Simulation summary

rutile titanium(IV) oxide, F_O–F_O complex, charge 0, spin 1, about C2 symmetry, nucleus: O with 3 Ti at 1.87 to 2.03 Å, 2.03 Å from the atom with the most spin, mean of 2 alike by r2SCAN on HSE06 geometries (remark: in a test radical the isotropic part was over 25% off the all-electron value) -> ¹⁷O isotropic hyperfine coupling constant 1.83 MHz, anisotropic part b of the ¹⁷O hyperfine interaction (A∥ = a_iso + 2b) -0.99 MHz
gas-phase protolysis of cyclopentadienylindium(I) with CH3SH to In(CH3S) + CpH by r2SCAN-D4//ωB97X-D3(BJ) -> enthalpy change of the reaction at 298 K 51.8 kJ/mol
H loss from adsorbed SiH3Cl to give SiH2Cl* and H* on the Co/Si termination of CoSi(100) in the presence of preadsorbed Si (13.7 atoms nm⁻²), surface cell area 1.17 nm² by RPBE//rev-vdW-DF2 (remark: the reactant is unbound in this method, so this means little) -> activation energy from the adsorbed reactant 0.78 eV
the aqueous equilibrium [Ge(OH)5]⁻ + C4H6O5 ⇌ [Ge(C4H4O5)(OH)3]⁻ + 2 H2O, ligand, in any protonation state: L-malate by r2SCAN-D4/SMD//B3LYP-D4 with no outer waters (remark: not checked against measurements, and ωB97M-V/SMD's mean absolute error on binding constants is 9.3 log units) -> log K value for the reaction at 25 °C 11.8
amorphous phase of In-Ga-Zn-O with 2:1:2 cation stoichiometry, Ga atom (with a share of the trapped electrons; neighbours O at 1.86, 1.95 and 1.98 Å; nearest metal In at 2.62 Å; 1.84 Å from the defect) at an O vacancy holding one H (charge -1; as H on metal; the missing O was bonded to 3 In and 1 Ga; nearest metals Ga at 1.8 Å, In at 2.2 Å, In at 2.4 Å, In at 2.5 Å and Ga at 3.4 Å) by LAK ΔSCF on r2SCAN geometries (remark: not checked against measurements; a learned potential made the glass; it may ionize in a larger cell; metals trap two of the electrons, and in HSE06 such forms are almost never as stable as charge +1; without the cell's charged background, about 0.2 eV higher per unit of positive charge) -> gallium 2p core-level binding energy minus its mean value in the film without defects -0.35 eV
In2O3 in the amorphous phase, O atom (bonded to 3 In; 3.76 Å from the defect) at interstitial H (charge -1; as H on metal; nearest metals In at 1.9 Å, In at 2.1 Å, In at 2.9 Å, In at 3.3 Å and In at 3.4 Å) by r2SCAN (remark: not checked against measurements; a learned potential made the glass; usually not the lowest form at this charge; without the cell's charged background, about 0.2 eV higher per unit of positive charge; with the core hole its sign may differ) -> initial-state contribution to the O 1s binding energy shift from the average over O atoms in the defect-free film -0.08 eV, ΔE_B(O 1s, initial state) with respect to the same site in the defect-free cell 0.14 eV
alpha-Al2O3 (R-3c), Ge on Al's site next to Zn on Al's site, charge -1, spin 1/2, about C3 symmetry, nucleus: O with 3 Al at 1.82 to 1.93 Å and 1 Ge at 2.07 Å, 2.07 Å from the atom with the most spin, mean of 3 alike by PBEsol on HSE06 geometries (remark: this charge is never the stable one) -> ¹⁷O isotropic hyperfine coupling constant -117 MHz, anisotropic part b of the ¹⁷O hyperfine interaction (A∥ = a_iso + 2b) -17.7 MHz, ¹⁷O quadrupole coupling constant 2.26 MHz, Voronoi atomic spin population ρ 0.115 electrons
amorphous InGaZnO4 with 6.9 OH per nm², band of the Ga-O stretch of O bonded to Ga and Si (mixed with the symmetric Si-O stretch of O bonded to Ga and Si; the lower in wavenumber of 2 such; one mode per cell) at the reacting site after the step O-H* + O-SiMe2(NMe2)* → (O)2SiMe2* + HNMe2 (earlier: SiMe2(NMe2)2 binds at O-H and loses NMe2 as HNMe2), 1.2 nm² cell by PBEsol (remark: not checked against measurements; one small patch, and a learned potential made the glass; the product may have lower forms; rough, from few k-points) -> infrared band strength per cell, summed over the two in-plane axes 59 km/mol
gas-phase protolysis Sc(Me-amd)Cp2 + CH3OH → Sc(CH3O)Cp2 + HMe-amd, HMe-amd: N,N'-dimethylacetamidine, Me-amd: N,N'-dimethylacetamidinate by ωB97X-D3(BJ) -> Sc-O bond length in the first product (bond formed by the reaction) 1.90 Å, MBO(Sc–O) for the new bond in the first product 0.91, Hirshfeld charge of Sc in the first product 0.49 e, H-N distance (new bond, second product) 1.00 Å, MBO(H–N) for the new bond in the second product 0.97
bare (111)-oriented iridium surface, ordered monolayer of the phosphonic acid C6H7O3P (R-PO(OH)2 → RPO3* + H2, R = phenyl), molecular coverage 5.24 nm⁻², 2 per periodic cell by optB88-vdW on rev-vdW-DF2 geometries (remark: this kind of calculation missed its lab check; such changes were mostly too negative; noisy by about 0.05 eV) -> ΔWF upon coating -2.13 eV
near-interface Ga_Hf in an a-HfO2/a-InGa3Zn2O8 stack, 6-coordinated site (all O) in amorphous HfO2, 1.5 Å away from interface 2 by HSE06 (remark: one site in one model) -> total spin moment in charge state 0 1 Bohr magnetons, Ga–O bond length, the shortest bond of the Ga atom, in charge state 0 1.906 Å, q_IAO(Ga), charge state 0 1.06 e, Hirshfeld spin moment of the O atom carrying the most spin, charge state 0 0.55 Bohr magnetons
ferroelectric orthorhombic hafnium(IV) oxide, Al_Hf center, total spin moment of 1 μB in the 0 charge state and 0 μB in the -1 charge state by HISS (remark: the same atoms are lower as another defect; such values missed their lab check) -> vertical emission energy for recombination of a conduction band electron with the defect in charge state 0 3.75 eV, vertical absorption energy for exciting an electron from the defect at charge -1 to the conduction band 6.93 eV, vertical photoionization energy for hole emission from charge state 0 3.22 eV
isolated W_ad on Rh(111) with a 1/4 ML O adlayer by PBEsol (remark: the same calculation in r2SCAN+rVV10 missed its lab check on metal adatoms; a lower site may have been missed; the added element's arrangement is assumed; one such structure, met by chance) -> free-atom-referenced adsorption energy once the atom has entered or restructured the surface -10.074 eV
Ru (elemental ruthenium) (No. 194), zirconium atoms randomly occupying ruthenium lattice sites, c = 12.0/100 per lattice site by r2SCAN on PBEsol geometries -> approximate relative contribution of ruthenium to the PDOS at E_F 94 %, approximate relative contribution of zirconium to the PDOS at E_F 6 %
amorphous Ga-Zn oxide (Ga:Zn = 1:1), O atom (neighbours Zn at 1.94 Å (which has 4 O), Ga at 1.98 Å (6 O), Zn at 2.07 Å (5 O), Ga at 2.11 Å (5 O); 2.52 Å from the defect) at interstitial H (charge -1; as H on metal; nearest metals Ga at 1.6 Å, Zn at 2.1 Å, Ga at 2.9 Å, Zn at 3.0 Å and Zn at 3.3 Å) by r2SCAN (remark: not checked against measurements; a learned potential made the glass; usually not the lowest form at this charge; without the cell's charged background, about 0.2 eV higher per unit of positive charge; with the core hole its sign may differ) -> initial-state contribution to the O 1s binding energy shift from the average over O atoms in the defect-free film -0.65 eV, ΔE_B(O 1s, initial state) with respect to the same site in the defect-free cell -0.64 eV
C-type yttrium sesquioxide, Ca_Y–F_O complex, charge +1, spin 1/2, on the Y site with 6 O at a mean 2.28 Å, about C1 symmetry, nucleus: Y with 6 O at 2.16 to 2.55 Å, 2.55 Å from the atom with the most spin by PBEsol on HSE06 geometries -> Voronoi atomic spin population ρ -0.003 electrons
amorphous SiO2 surface with 1.4 free OH/nm², etch step (*O)2Si(OH)2 + H2O(g) → (*O)Si(OH)3 + *OH (H2O breaking the Si-O back bond, with a neighbouring group of the surface as the proton's relay; once the site has reacted with 1 H2O), Si center with Si-O distances of 1.61, 1.63, 1.63 and 1.64 Å before reaction, 1.63 Å bond cleaved, 1.45 nm² simulation cell by r2SCAN+rVV10 (remark: one patch of a glass that a learned potential made; one site of one small amorphous model; other bonds change too; the surface is metastable, as it has a lower form) -> ZPE correction to ΔE_rxn (product relative to separated reactants) 0.13 eV
cleavage of the Si–O bond by HF in water for the SiF3-OSiH3 cluster model of SiO2, associative attack at 1 molar etchant, with 6 more water molecules included explicitly by LC-ωPBE-D3(BJ)/SMD//B3LYP-D4 (remark: this method missed its lab check; rough, as its top isn't a saddle) -> Gibbs free energy barrier at 25 °C (largest rise from the reactants or any preceding minimum) 34.1 kJ/mol, common logarithm of the transition-state theory (TST) rate per bond per second in 1 molar etchant at 25 °C 6.8
cubic diamond (carbon), O_C–Sn_C complex, charge -1, spin 1/2, about C1 symmetry, nucleus: O with 1 C at 1.30 Å and 1 Sn at 1.84 Å, part of the defect, 1.87 Å from the atom with the most spin by PBEsol on HSE06 geometries -> ¹⁷O isotropic hyperfine coupling constant -160 MHz, anisotropic part b of the ¹⁷O hyperfine interaction (A∥ = a_iso + 2b) -11.6 MHz, ¹⁷O quadrupole coupling constant -8.67 MHz, Voronoi atomic spin population ρ 0.092 electrons
the transition state of the gas-phase protolysis AlH2(CH3) + H2 → AlH3 + CH4, singlet path by ωB97X-D3(BJ) -> absolute frequency of the imaginary mode 1426 cm^-1, aluminum–hydrogen interatomic distance for the additional bond joining the reactants 1.66 Å, Mayer bond order of the additional Al–H bond between the two reactants 0.32, q_Hirshfeld (first reactant fragment) 0.01 e
gaseous Hf(OEt)4, name: tetraethoxohafnium by G0W0@ωB97X-D3(BJ)//ωB97X-D3(BJ) (remark: not checked against measurements) -> BE of occupied level 7 (levels counted from the highest, degeneracies grouped) 14.2 eV, BE of occupied level 8 (levels counted from the highest, degeneracies grouped) 15.5 eV, BE of occupied level 9 (levels counted from the highest, degeneracies grouped) 15.9 eV, BE of occupied level 10 (levels counted from the highest, degeneracies grouped) 15.9 eV, BE of occupied level 11 (levels counted from the highest, degeneracies grouped) 20.1 eV, BE of occupied level 12 (levels counted from the highest, degeneracies grouped) 23.7 eV
Zr-O bond-breaking reaction in aqueous etching of Zr silicate by the F⁻ ion (cluster model ZrF3-OSi(OH)3), plus 3 explicit H2O, etchant conc. 1 M, route beginning with attachment of the incoming group to the metal by ωB97M-V/SMD//B3LYP-D4 (remark: this method missed its lab check; no saddle was found, so a constrained structure stands in for it; includes the metal's uptake of water; the metal may hold too few waters; forms with a further bridge, which can be much lower, were left out) -> electronic energy of TS3 (Zr-O bond cleavage) relative to the separated reactants -131.9 kJ/mol
reaction TiCpNCl3* → TiCpCl3* + N* on N/Ti-terminated TiN(100) by r2SCAN+rVV10//rev-vdW-DF2 (remark: this method puts whole depositions too far uphill; an adsorbed state has a lower form, perhaps behind a barrier) -> reaction energy with each species adsorbed separately 2.45 eV
clean (001) face of TiSi2 in the C54 structure, surface Ti atom (bonded to 8 Si, and to Cl of the adsorbate; 0.1 Å above the adsorbate-free surface's top heavy atom; one of 2 alike) beside reacted PCl3 (split into P (on Si and Ti) and 3 × Cl (on Ti)), θ = 0.64 nm⁻² by r2SCAN ΔSCF on r2SCAN+rVV10 geometries (remark: its lab check passed, but had no case like this; the thin slab distorts; the surface is metastable, as it has a lower form; other products may be lower) -> E_B(Ti 2p3/2) − E_B(substrate Ti 2p3/2) 0.88 eV, initial-state term of ΔE_B(Ti 2p3/2) relative to the substrate line 1.10 eV, final-state contribution to the Ti 2p3/2 core-level shift relative to the substrate peak -0.22 eV